First-principles data

compound, space group, method, result
SrCaY₂, No. 99, r2SCAN, mean atoms-in-molecules (AIM) basin volume for Sr 32.5 Å³; mean atoms-in-molecules (AIM) basin volume for Ca 30.5 Å³; mean atoms-in-molecules (AIM) basin volume for Y 47.3 Å³
Sc₂Ir₆C, No. 225, r2SCAN, mean atoms-in-molecules (AIM) basin volume for Sc 9.0 Å³; mean atoms-in-molecules (AIM) basin volume for Ir 17.1 Å³; mean atoms-in-molecules (AIM) basin volume for C 6.5 Å³